First-principles data

## Al2RuLa8 (space group C2/m)
r2SCAN results
remark: metallic, and in good metals electrons carry most of the heat
bulk-to-shear modulus ratio: 2.39
longitudinal speed of sound: 3.22 km/s
shear wave velocity: 1.67 km/s
mean acoustic wave velocity: 1.86 km/s
Debye temperature T_D: 178 K
minimal lattice thermal conductivity (k_min): 0.37 W/m·K